ωB97M(2)//PBE0-D3(BJ) gives the gas-phase reaction CH2CCHCCH → CHCCHCCH + H (remark: not checked against measurements) a reaction enthalpy at 298 K of 357.1 kJ mol⁻¹.